Within r2SCAN with semicore states, a Ga atom (bonded to 5 O at 1.87 to 2.13 Å) (the lower in coupling of 2 such) in amorphous InGaZnO4 (cooled at 3 K/ps) (defect-free, quenched sample 3) (remark: such values missed their lab check; a learned potential made the glass) is found to have a ⁷¹Ga C_Q of -16.4 MHz.
Within CCSD(T)//ωB97X-D3(BJ), the gas-phase dissociation BMe(OH)2 → BMe(OH) + OH (remark: not checked against measurements) is found to have a bond dissociation energy D_0 of 6.31 eV.